First-principles data

## low-density a-InGaZnO4 (ρ = 5.53 g/cm³), Ga atom (bonded to 4 O; 3.37 Å from the defect) at interstitial H (charge -1; as a hydroxyl; nearest metals Ga at 2.4 Å, Zn at 2.5 Å, In at 3.1 Å, Ga at 3.4 Å and Zn at 3.6 Å)
r²SCAN results
remark: not checked against measurements; a learned potential made the glass; metals trap two of the electrons, and in HSE06 such forms are almost never as stable as charge +1; includes a lasting rearrangement of the glass; without the cell's charged background, about 0.2 eV higher per unit of positive charge; with the core hole its sign may differ
initial-state Ga 1s binding-energy shift (relative to its element's mean in the defect-free film): 0.03 eV
initial-state Ga 1s binding-energy shift (relative to the same atom without the defect): 0.00 eV